Computed values

RbScGeCl6 in P312, (11-20) surface plane, 13.3 Å slab by hybrid DFT (HSE06) → calculated smallest direct gap 4.453 eV
W2Si in I4/mcm, Ga_{Si}, on 1 of 8 sublattice sites by hybrid DFT (HSE06) → density of states N(E) averaged over approximately EF ± 0.4 eV 0.462 states/eV per atom
Sc2CrC2 in C2/m by DFT-PBEsol → Debye temperature from elastic constants 621.8 K
Pb6Sn2Te3SSe4 in Cm by DFT (r2SCAN) → volume 30.9 Å3/atom
CsK2AsO4 in I-42m, (100) surface, 6.4 Å film by r2SCAN+D3(BJ) → E_vac − E_VBM 4.22 eV
Ta3B2 in P4/mbm, vanadium substitutional on tantalum (12-fold site), on 1 of 18 sublattice sites by r2SCAN+D3(BJ) → substitutional energy -0.23 eV
Hf2TiNi2 in Immm by PET-OMat-S (machine-learned potential) → heat of formation -0.34 eV per atom
alpha-Mg, Ag_{Mg}, on 1 of 36 sublattice sites by DFT (r2SCAN) → average distance from the impurity site to the 12 nearest atoms 3.095 Å, relative change in volume per atom -1.496 %
Ti3Cu3S8 in R-3m by hybrid DFT (HSE06) → volume 17.8 Å3/atom
La3Pd2CuAl3 in P-62m, (10-10) surface plane, 12.5 Å slab by hybrid DFT (HSE06) → calculated Eg 0.00 eV
Pt5Cu4 in I4/mmm, (100) surface, 16.1 Å film by hybrid DFT (HSE06) (remark: doubtful: it includes the strain energy of another functional's geometry) → E_surf 1.64 J/m²
Mg2CuTeO6 in P1, neutral O vacancy (site 6 of 6), 30-atom cell by DFT (r2SCAN) → M_tot per cell 3 μB, maximum atom-resolved spin moment 0.698 μB
ordered FeGe0.5Si0.5 in P4/mmm, (110) surface plane, 9.9 Å slab by DFT (r2SCAN) → density of states N(E) averaged over approximately EF ± 0.2 eV 0.469 states/eV per atom
Sc4ZrAg in P4/mmm, (101) surface plane, 9.3 Å slab by hybrid DFT (HSE06) → calculated Eg 0.00 eV
Rb3NaMo2O8 in P-3m1, Ta substituting for Mo, 1 in 6 by TM → M_tot per cell 1 μB, maximum atom-resolved spin moment 0.335 μB
Pt4Cu5 in I4/mmm, (001) surface, 5.7 Å film by hybrid DFT (HSE06) → calculated Eg 0.00 eV
Co2Al5 in P63/mmc, Hg substituting for Al (next to 6 Al and 6 Co), 1 in 20 by PET-OMat-S (machine-learned potential) → substitutional energy 2.24 eV
TiSnPtS6 in R3, sheet, 1L by rVV10 → heat of formation -0.65 eV per atom
Fe3Co3Ni in I4mm, (110) surface plane, 5.2 Å slab by DFT-PBEsol → E_surf 2.86 J/m²
Ga4NPAs2 in I-42m, (100) surface plane, 10.6 Å slab by hybrid DFT (HSE06) → E_vac − E_VBM 4.93 eV
Ba4Au3Al in Pmm2, v_{Ba}[0] (site 3 of 4), 32-atom supercell, referenced to the pure elements by MACE-MPA-0 (machine-learned potential) → formation energy 1.43 eV
Ba4SrAu2O8 in I4/mmm, Sr_{Ba}[0], 30-atom supercell, referenced to the pure elements by MACE-MPA-0 (machine-learned potential) → formation energy -0.29 eV
CaInN in P4/nmm, (110) surface, 10.2 Å film by optB88-vdW (remark: doubtful) → density of states N(E) averaged over approximately EF ± 0.2 eV 0.169 states/eV per atom
YScPd2 in Fm-3m by hybrid DFT (HSE06) → density of states N(E) averaged over approximately EF ± 0.2 eV 0.512 states/eV per atom, average Fermi velocity 7.900 10⁵ m/s
Ta2Nb4Si5 in C2/c by DFT-PBEsol → density of states N(E) averaged over approximately EF ± 0.4 eV 0.506 states/eV per atom
ZrAu2 in I4/mmm by DFT (r2SCAN) → volume 18.7 Å3/atom
YSc6GaN8 in Pmm2, v_{Sc}[0] (site 5 of 6), 32-atom supercell, referenced to the pure elements by DFT (r2SCAN) → formation energy 9.86 eV
Zr2Ta3Si4 in P21/c by r2SCAN+rVV10 → density of states N(E) averaged over approximately EF ± 0.4 eV 0.332 states/eV per atom
ScInZnSe3 in P21/m, (010) surface, 5.8 Å film by hybrid DFT (HSE06) → CBM depth below vacuum 3.29 eV
Mg2AgInTe4 in I-42m, Pb_{In}, on 1 of 5 sublattice sites by r2SCAN+rVV10 → M_tot per cell 1 μB, maximum atom-resolved spin moment 0.125 μB
LaRuIrP2 in P4/nmm, (100) surface plane, 6.3 Å slab by hybrid DFT (HSE06) → E_vac − EF 3.81 eV
Sr2SO5 in C2 by MS1 → orientationally averaged effective hole mass (harmonic average) 1.830 m_0